DFT results

With HSE06-D3(BJ)//r2SCAN+rVV10, we obtain for the reaction MoOCl4 → MoOCl3* + Cl* (opening one of the surface's Si-O bonds) on amorphous SiO2 surface with a Si-CH3 density of 4.1 nm⁻² (1.45 nm² surface unit cell) (remark: r2SCAN+rVV10 missed its lab check on barriers; a higher saddle may lie on the way; may include the release of crowding strain; one patch of a glass that a learned potential made; the slab may have a lower form) an Ea from the adsorbed state of 1.48 eV and a TS energy relative to separated reactants of 0.66 eV.

With HSE06-D3(BJ)//r2SCAN+rVV10 with a CCSD(T) cluster correction, we obtain for the etch step (*N)2(*NH)SiF + HCl(g) → (*N)(*NH)SiClF + *NH (HCl breaking the Si-N back bond (to *N)) on β-Si3N4(0001) with 6.0 OH and 6.0 NH per nm² (1.50 nm² cell) (remark: r2SCAN+rVV10 missed its lab check on barriers; the surface is metastable, as it has a lower form) an energy barrier from the adsorbed reactants to the transition state of 1.70 eV, a barrier height relative to the separated reactants of 1.44 eV, a back-reaction barrier from an intermediate of 0.17 eV and an overall forward barrier (maximum energy rise between any two states in reaction order) of 1.70 eV.

Calculations on the etch step (*Si)2(*SiH)Si(OH) + H2O(g) + H2O(g) → (*Si)2Si(OH)2 + *SiH2 + H2O(g) (H2O breaking the Si-Si dimer bond, with a second H2O as the proton's relay) on silicon (100)-(2×1) with a single hydrogen on each dimer atom (surface unit cell of 1.18 nm²) with r2SCAN+rVV10 (remark: this method missed its lab check on barriers) yield an intrinsic activation energy (relative to the adsorbed reactant) of 1.27 eV, a TS energy relative to separated reactants of 0.36 eV and a reverse activation energy from the adsorbed products of 1.73 eV.

Calculations on the reaction GaCH3(g) + H* → GaH(CH3)* (insertion in a surface bond) at a surface Ge atom next to Si on H-saturated Si(001)-(2×1) surface (2.36 nm² surface cell) with rev-vdW-DF2//r2SCAN+rVV10 (remark: not checked against measurements) yield an Ea (from the adsorbed state) of 0.76 eV, an ETS relative to the separated reactants of 0.16 eV and a reverse activation barrier Ea,r of 1.38 eV.